We ran r²SCAN+D3(BJ)-ATM on MgZr2O5 [Cmcm] (remark: doubtful) and found that its directional harmonic mean hole mass ⟨1/mh*⟩⁻¹ is 1.205 m0.
When LuHAt2 [P6_3/mmc] (under 1 GPa) is calculated with HSE06+D3, the theoretical lowest direct band-gap energy E_dir is 3.521 eV.
We ran PET-OMAD-S (machine-learned potential) on Ti2MoPd3Ge3 [Amm2] (remark: without LO-TO splitting) and found that its ω_max(Γ) is 270 1/cm.
When NiAuSn [I4/mmm] (uniaxial [100] strain of +0.75%) is calculated with HSE06 hybrid DFT, the DOS near EF (about ±0.2 eV) is 0.446 states/eV per atom, the E(ε) − E(0) is 0.185 meV atom⁻¹ and the tension-positive uniaxial stress is 0.609 GPa.
When Cu2ZnSnS4 [P-42m] (under biaxial strain of -1.2% in the (001) plane) is calculated with r2SCAN meta-GGA, the lowest zone-centre optic mode frequency (negative when imaginary) is 68.23 1/cm.
We ran SevenNet-0 (machine-learned potential) on LaIrGe3 [I4mm] (remark: without LO-TO splitting) and found that its ω_max(Γ) is 222 1/cm.
We ran r2SCAN meta-GGA on SrScAu2Ga2 [P-3m1] (lattice parameters set to SrYAu2Ga2 values) and found that its lowest zone-centre optic mode frequency (negative when imaginary) is 55.87 1/cm.
We ran BEEF-vdW on Rb3Ag2AuCl6 [C2/m] (lattice parameters set to K3Ag2AuCl6 values) (remark: doubtful: it relaxed to a cell whose proportions differ from the given one's by over 8%) and found that its theoretical lowest direct band-gap energy E_dir is 3.555 eV.
When CuBi2VO6 [C2/m] is calculated with r2SCAN meta-GGA (remark: doubtful: a missing or small moment may come from starting with too little spin, or none), the lowest zone-centre optic mode frequency (negative when imaginary) is -93.11 1/cm.
When Sc2RuCo [P4/mmm] is calculated with r2SCAN meta-GGA, the volume is 15.7 Å3/atom.
When ScHf3C2S2 [P3m1] is calculated with HSE06 hybrid DFT, the heat of formation is -1.49 eV atom⁻¹.
We ran WC on Zn3Al [Pm-3m] and found that its DOS near EF (about ±0.4 eV) is 0.270 states/eV per atom.